We ran r2SCAN+rVV10 on W (110)/Ca-terminated orthorhombic perovskite-structured CaZrO3 (010) (remark: this method failed a lab check: a work of adhesion's change between two substrates) and found that its work of separation W_sep is 1.48 J/m², its adhesion energy W_ad (capped at twice the metal's surface energy) is 1.48 J/m² and its contact angle is 128 deg.